We ran GGA-PBE on HgSnSeTe in R3m, #160 and found that its density of states within about 0.2 eV of the Fermi level is 0.393 states/eV per atom.

When Zn3AsSb in Pm-3m is calculated with AM05 (remark: doubtful), the density of states within about 0.2 eV of the Fermi level is 0.903 states/eV per atom.

When CuAuO2 in R-3m, #166 (constrained to the CuInO2 lattice) is calculated with RPBE, the density of states within about 0.2 eV of the Fermi level is 0.730 states/eV per atom and the mean Fermi velocity is 2.220 10⁵ m/s.

When CoSe (cobalt(II) selenide) in P63/mmc, #194 (+1.5% axial strain in the [0001] direction) is calculated with DFT-LDA, the density of states within about 0.2 eV of the Fermi level is 0.947 states/eV per atom.